First-principles data

mBEEF gives MgZnSiO4 (P2/m, #10) a formation enthalpy of -2.48 eV per atom.